Simulation summary

isolated Rh adatom on Al(100) by r2SCAN+rVV10 (remark: the adatom is metastable, as it's lower once it enters or rearranges the surface; the adatom is partly embedded, or the surface buckles under it) → distance to the closest Al atom at the energetically most favorable site 2.32 angstrom, adsorption height at the most stable site, measured from the clean surface's topmost atom -0.15 angstrom, adatom local spin magnetic moment, magnitude, by Hirshfeld analysis at the energetically most favourable site 0.00 Bohr magnetons